DFT results

Compound; System; Theory; Remark; E_seg relative to a substitutional site in bulk Cu (negative if bound) [eV]
fluorine at the Σ7 (321)[-111] symmetric tilt grain boundary in fcc copper; Cu substitutional site, 0.7 Å off the boundary plane, 1 solute/0.96 nm²; r²SCAN; this method missed its lab check; -0.90